Computed values

hydroxylated α-Al2O3(0001) with 15.3 bridging OH per nm², reaction O-H* + SnMe(NMe2)3 → O-SnMe(NMe2)2* + HNMe2 (first ligand exchange), 1.37 nm² supercell by r2SCAN+rVV10 (remark: charges from the smooth valence density) -> QTAIM charge on the reacting H atom at the transition state 0.58 e, QTAIM charge on the reacting Sn atom at the transition state 2.06 e, QTAIM charge on the reacting N atom at the transition state -1.22 e